MgAg₂SiSe₂S₂ (Pc) by GGA-PBEsol → cell volume per atom 23 Å3/atom